{"compound": "Si(001) surface with 1 added P and 1 added H (configuration 863779)", "method": "PBEsol", "E − E_start [eV]": 0.10}